## Li5MgHf18N24 [Cmmm]
r2SCAN results
magnetization M: 0.00 μB per atom

## triclinic LaNbO₆Te [P1̄]
HSE06 results
magnetization M: 0.00 μB per atom

## hexagonal MoV₂C₃ [P6̄m2], (202̄1) face
r2SCAN results
surface energy per unit area: 2.39 J/m²

## Tl2Sb2O(PO4)2 [P21]
r2SCAN results
volume: 17.8 A^3/atom

## V3AlC2 [P63/mmc]
r2SCAN results
magnetization M: 0.00 μB per atom

## hexagonal PdTi₄B₆ [P6̄m2]
r2SCAN results
electron-phonon resistivity at 300 K: 57.8 uOhm cm

## tetragonal Al₂Be₂CSeS₂ [P4̄m2]
HSE06 results
calculated minimum direct band gap: 3.04 eV

## tetragonal BiZrK [P4/nmm]
r2SCAN results
ΔHf: -0.40 eV/atom

## Ti6Sn7O26 [C2/c], (100) surface
r2SCAN results
surface energy per unit area: 1.15 J/m²

## orthorhombic GaMgON [Pca2₁]
r2SCANh results
calculated minimum direct band gap: 3.39 eV
calculated fundamental gap including spin–orbit effects: 3.38 eV
density ρ: 4.43 g cm⁻³
decomposition energy ΔEd (compound minus competing phases): 134 meV atom⁻¹

## rhombohedral trinickel boride [R3̄c]
r2SCAN results
density ρ: 7.92 g cm⁻³
decomposition energy ΔEd (compound minus competing phases): 177 meV atom⁻¹
atomization energy per atom: 5.10 eV/atom
density of states at the Fermi level: 0.38 per eV per atom
experiment: Ni3B (Pnma): density 8.19 g/cm³ (X-ray)

## orthorhombic ScZnCsS₃ [Pnma]
HSE06 results
calculated energy gap: 3.25 eV

## W2As4Te3Se [Pm]
r2SCAN+rVV10 results
shear modulus: 26 GPa
Young's modulus: 63 GPa

## Ta2CN [P4/mmm]
r2SCAN results
bulk modulus: 347 GPa

## tetragonal WHf₂Te₂ [I4/mmm]
optB88-vdW results
ΔHf: -0.43 eV/atom

## rhombohedral Zr₃Mg₂H₁₀ [R3̄m]
PBEsol results
magnetization M: 0.00 μB per atom

## tetragonal germanium ditelluride [I4̄2d]
r2SCAN+rVV10 results
calculated minimum direct band gap: 1.17 eV

## monoclinic YBaK₂Se₃I [P2₁/m]
r2SCAN with the gap of HSE06, with independent particles results
193 nm k value of the film: 1.19
optical constant n of the film at a wavelength of 193 nm: 2.21

## orthorhombic FeW₃B₃ [Cmcm]
r2SCAN results
density ρ: 14.69 g cm⁻³
decomposition energy ΔEd (compound minus competing phases): 5 meV atom⁻¹
atomization energy per atom: 7.11 eV/atom
density of states at the Fermi level: 0.37 per eV per atom

## tetragonal Cd₄Ag₃V₇Ti₂ [P4/mmm], spin-orbit: if heavy
r2SCAN results
r2SCAN logarithmically averaged phonon energy ħω_log, with the spin-orbit coupling correction if any: 14.8 meV
clean-limit λL (r2SCAN, SOC-corrected where applicable): 74 nm
clean-limit coherence length (r2SCAN, with any SOC correction): 6 nm
r2SCAN Fermi-surface spread of the superconducting gap Δk, including any spin-orbit correction: 60 %
λ⟨ω²⟩ (r2SCAN, with any SOC correction): 637 meV²

## LaNdRhIrO6 [R3]
r2SCAN results
shear modulus: 64 GPa
Young's modulus: 173 GPa

## thoreaulite (Ta₂SnO₆), wavelength: 532
HSE06 with independent particles results
α_HSE06(532 nm): 0 per μm
ion-clamped IPA dielectric constant computed on HSE06 bands: 4.93
HSE06 Abbe number: 16.9

## tetragonal copper aluminum ditelluride [I4̄2d]
PBEsol, with HSE06's band energies results
density-of-states-mass-weighted hole mobility: 130 cm²/(V s)
μp in the basal plane of a uniaxial (tetragonal, trigonal or hexagonal) crystal: 370 cm²/(V s)

## cubic Cu₁₆Li₆Si₇ [Fm3̄m]
r2SCAN results
color coordinate difference a* − b*: 10

## orthorhombic V₂Hf₂O₉ [Cmce]
r2SCAN+U results
density ρ: 5.35 g cm⁻³
decomposition energy ΔEd (compound minus competing phases): 18 meV atom⁻¹

## MnPdO4 [Fdd2]
r2SCAN+U results
energy advantage of parallel spin alignment over the best alternative arrangement: -9 meV per magnetic atom

## triclinic BF₁₃SeOC₂ [P1]
DD-r2SCANH with spin-orbit coupling results
minimum direct energy gap less the fundamental gap with the dielectric-dependent hybrid DD-r²SCANH: 0.00 eV

## tetragonal Al₂AuCuTe₄ [I4̄], temperature: 300
Boltzmann equation in r2SCAN results
isotropic average of the lattice thermal conductivity tensor at 300 K (Boltzmann transport, r2SCAN meta-GGA): 1.23 W/m-K
lattice thermal conductivity along the least conductive direction at 300 K (BTE, r2SCAN): 1.00 W/m-K
lattice thermal conductivity anisotropy ratio κ_max/κ_min at 300 K (BTE, r2SCAN): 1.34
mean phonon Γ/ω at 300 K (r2SCAN BTE): 3.82 %
coherence fraction κC/(κP + κC) at 300 K from r2SCAN BTE calculations: 7.40 %

## 1T-ZrS2 [P-3m1]
r2SCAN+rVV10 results
calculated minimum direct band gap: 1.80 eV

## tetragonal magnesium bromide [P4₂/mnm]
a calculation of effective masses (r2SCAN on HSE06's structure, without spin-orbit coupling) results
VB1–VB2 splitting at the VBM: 0.35 eV

## cubic RhCo₂Te₄ [Fd3̄m]
r2SCAN results
volume: 21.7 A^3/atom

## B2 ZnCu
first-order quasi-harmonic phonons in HSE06 (with r2SCAN's k-mesh correction) results
degree of cancellation of the positive part of the thermal expansion by negative-γ phonon modes at 300 K with the HSE06 hybrid functional: 0.00 %